TiRu (space group Pm-3m, No. 221), silicon diffusing by the vacancy mechanism, replacing titanium, with a titanium-site vacancy as its partner
functional: r2SCAN meta-GGA
Q_Bader(Si), lowest-energy state: 0.16 e
magnetic moment of Si in the lowest-energy state: 0 μB
ΔV_rel (ground state): -10.7 Å³
minimum Si-Ru distance in the ground state: 2.59 angstrom
minimum Si-Ti distance in the ground state: 3.00 angstrom

bare β-Si₃N₄ (0001) surface, surface Si atom (bonded to 3 N, and to F of the adsorbate; 0.2 Å below the adsorbate-free surface's top heavy atom) beside the adsorbed product of the step WF5* → WF4* + F* (earlier: WF6 dissociates at its bond to F), θ = 0.67 nm⁻²
functional: r2SCAN on r2SCAN+rVV10 geometries
remark: the surface is metastable, as it has a lower form; the product may have lower forms
initial-state Bader charge of Si (no core hole): 3.11 e
Si Bader charge (core-hole state, incl. hole charge): 3.13 e

Si atom occupying an Ti site in amorphous Ru₅₀Ti₅₀, mean of the per-site values
functional: r2SCAN meta-GGA
remark: a learned potential made the glass
Bader partial charge of silicon: -0.02 e
volume of the Bader basin of Si: 13.6 Å³
magnetic moment of Si: 0 μB
nearest-neighbour distance from Si: 2.48 angstrom

hexagonal La₂O₃, N(O)–Si(La) pair, charge +2, on the O site with 4 La at 2.37 to 2.45 Å, atom: Si with 3 O at 1.65 to 1.67 Å and 1 N at 1.77 Å, part of the defect
functional: r2SCAN meta-GGA
ground-state partial charge on silicon from Bader analysis: 3.11 e